Simulation summary

Formula & Space group & Case & Theory & Remark & Relaxation energy in charge state 0, from the equilibrium geometry of charge state -1 [eV] & SHR in charge state 0, from the geometry of charge state -1 & ħΩ (charge 0, 0/-1 configuration coordinate) [meV] & Relaxation energy in charge state -1, from the equilibrium geometry of charge state 0 [eV] & SHR in charge state -1, from the geometry of charge state 0 & ħΩ (charge -1, 0/-1 configuration coordinate) [meV] \\
\hline
4H-SiC & P6₃mc & complex of a Cl-for-C substitution and a C antisite on the Si site, hk configuration, C(h) and Si(k) sites, total magnetic moment 1 μ_B for q = 0 and 0 μ_B for q = -1 & HISS & the same atoms are lower as another defect; depends on the cell's size; such values missed their lab check & 0.64 & 9.7 & 61 & 0.52 & 7.5 & 63 \\